DFT results

According to CHGNet 0.3.0 (machine-learned potential), Se (space group Pm3̄m) (remark: doubtful: it includes the strain energy of another functional's geometry) has a total-energy difference E − E_P3221 of 254.9 meV per atom.
According to SCAN, α-quartz GeO2 (space group P3121) has a total-energy difference E − E_P3221 of 0.00 meV per atom.